{"formula": "a free-standing (111) film of 6 cation layers cut from monoclinic (P21/c) HfO2", "case": "bare, doped with 1 Si for Hf per 49 Å² cell, dopants in the outermost cation layer", "xc": "r²SCAN+rVV10", "remark": "not checked against measurements", "mean effective coordination number of Si": 3.9, "mean bond length of Si [Å]": 1.645, "mean Bader charge of Si [e]": 3.19, "mean change in the bond vectors far from the dopants [Å]": 0.02}